Li2CdGeSe2Te2 (Fmm2), +2% biaxial strain in the (010) plane
functional: HSE06
unit-cell edge length a: 8.566 Å
lattice parameter b: 8.627 Å
ρ: 4.456 g cm⁻³
average distance from each atom to its closest neighbor: 2.531 Å
minimum first-shell coordination distance d_min of Cd: 2.770 Å
longest Cd bond length in the first coordination shell: 2.821 Å